DFT results

| formula | system | theory | remark | result |
|---|---|---|---|---|
| w-CoO(0001) with a bridging OH density of 5.7 × 10¹⁴ cm⁻² (Co native oxide model) | reaction O-[C4H12NSi]* + Hf(NMe2)4 → O-Hf(NMe2)3* + [C4H12NSi]NMe2 (Hf(NMe2)4 = tetrakis(dimethylamido)hafnium) at a full inhibitor layer of bis(dimethylamino)dimethylsilane (bound by SiMe2(NMe2)2 + H* → SiC4H12N* + C2H7N; 2.8 per nm²), A = 1.40 nm² per cell | r²SCAN+rVV10 | not checked against measurements; from a constrained structure, not a true saddle; other bonds change too | apparent activation energy relative to the separated reactants 3.87 eV; activation barrier from the adsorbed state 4.53 eV |
| Ru(0001) (clean surface) | reaction HfCp2Me2 → C12H15Hf* + H* (by C-H scission; HfCp2Me2 = bis(cyclopentadienyl)dimethylhafnium) at a full inhibitor layer of acetic acid (bound by AcOH → C2H3O2* + ½ H2; 7.6 per nm²), A = 1.57 nm² per cell | r²SCAN+rVV10 | not checked against measurements; a surface atom is drawn up, over an unknown barrier; from a constrained structure, not a true saddle; the inhibitors move aside, over an unknown barrier | apparent activation energy relative to the separated reactants 5.68 eV; activation barrier from the adsorbed state 6.15 eV; ΔETS = ETS(with inhibitor) − ETS(without inhibitor), best site on each surface 7.07 eV |
| methyl-terminated amorphous SiO2 with residual OH (2.8 Si-CH3 and 1.4 OH per nm²), a model of SiOCH | reaction O-H* + Ir(MeCp)(chd) → O-Ir(MeCp)(chd·H)* (Ir(MeCp)(chd) = (1,3-cyclohexadiene)(methylcyclopentadienyl)iridium) at a full inhibitor layer of (dimethylamino)trimethylsilane (bound by SiMe3(NMe2) + H* → SiC3H9* + C2H7N; 0.7 per nm²), A = 1.45 nm² per cell | ωB97M-V//r²SCAN+rVV10 | not checked against measurements; one patch of a glass that a learned potential made; the slab may have a lower form | apparent activation energy relative to the separated reactants 1.26 eV; activation barrier from the adsorbed state 2.01 eV; ΔETS = ETS(with inhibitor) − ETS(without inhibitor), best site on each surface 0.64 eV; reaction energy to the adsorbed products, relative to the separated reactants -0.09 eV |
| bare TiN(100) | reaction [C4H7O2]* + Ru(EtCp)2 → EtCp* + [C4H7O2]Ru(EtCp)* (Ru(EtCp)2 = bis(ethylcyclopentadienyl)ruthenium) at a full inhibitor layer of butanoic acid (bound by nPrCOOH → C4H7O2* + ½ H2; 5.6 per nm²), 1.78 nm² cell | rev-vdW-DF2//r²SCAN+rVV10 | not checked against measurements; from a constrained structure, not a true saddle | apparent activation energy relative to the separated reactants 7.82 eV; activation barrier from the adsorbed state 8.33 eV |